Calculated properties

1. O interstitial near the Si(110) interface with SiO2, 1.7 Å from interface 1 into the Si, q = 0: bonded to 2 Si, q = -2: bonded to 2 Si: DFT-HSE06 (remark: one site in one model; its rebonding leaves an atom further out short of a bond; the defect moves or rebonds away from this site; its depth differs with its charge; this method missed its lab check) effective correlation energy U (negative for negative-U behavior), charge state -1 -2.97 eV
2. near-interface H interstitial at Al2SiO5 on GaN(0001), depth 2.3 Å in amorphous Al2SiO5 from interface 2 (N-polar (000-1) GaN/a-Al2SiO5), q = +1: bonded to 2 O, q = -1: bonded to 1 Al: DFT-HSE06 (remark: one site in one model; the H stays a proton, with its electrons on the stack's own atoms; this method missed its lab check) effective correlation energy U (negative for negative-U behavior), charge state 0 -3.15 eV
3. P vacancy near the interface of Al2O3 on InP(001) with In surface termination, InP side of interface 1 (upper cation-terminated (001) face, against Al2O3), 8.0 Å deep, coordinated by 4 In: DFT-r2SCAN (remark: one site in one model; the same calculation in HSE06 missed its lab check) effective correlation energy U (negative for negative-U behavior), charge state 0 -0.13 eV, effective correlation energy U (negative for negative-U behavior), charge state -1 0.82 eV
4. Sb on the Si site near the interface of SiO2 on Si3N4, 1.3 Å from interface 2 in a-SiO2, coordinated by 1 N and 3 O: DFT-r2SCAN (remark: one site in one model; the same calculation in HSE06 missed its lab check) effective correlation energy U (negative for negative-U behavior), charge state 0 0.89 eV